Computed values

Compound, Symmetry, Case, Functional, D(E) averaged from about 0.2 eV below to about 0.2 eV above EF [states/eV per atom]
Hf3Au5, P4/mmm, on the lattice of Ti3Au5, WC, 0.507